Q: What does a mean-field microkinetic model on rev-vdW-DF2 (worse than guessing on published processes) give for thermal Ir ALD on Ir(211) with [Ir(hfac)(CO)2] as precursor and O3 as co-reactant (doses: 10 Pa for 2 s then 100 Pa for 10 s, with 5 s purges, hfac: hexafluoroacetylacetonate) (remark: this model missed its lab check; every site acts as a step edge in the model; the precursor already loosens a ligand as it lands; the model has no sink for the precursor's carbon, so any that stays limits growth; crowding rests on a rough rule; saturation is unsure, as dense layers rebuild the surface; no growth of Ir, with solid IrO2 favoured; that may be false, as this functional puts deposition too far uphill)?
A: The net Ir growth per cycle (100 °C) is 0.00 atoms/nm², the net Ir growth per cycle (200 °C) is 0.00 atoms/nm² and the net Ir growth per cycle (300 °C) is -0.023 atoms/nm².